Computed values

When Be<sub>2</sub>HgS<sub>3</sub> (P3m1, No. 156) is calculated with PBEsol, the elastic tensor component C<sub>13</sub> is 49.92 GPa, the elastic tensor component C<sub>33</sub> is 190.9 GPa, the elastic tensor component C<sub>44</sub> is 35.86 GPa, the Voigt-Reuss-Hill Poisson ratio ν<sub>VRH</sub> is 0.289, the longitudinal wave speed c<sub>L</sub> in a polycrystal is 5.074 km/s and the polycrystalline transverse sound velocity is 2.766 km/s.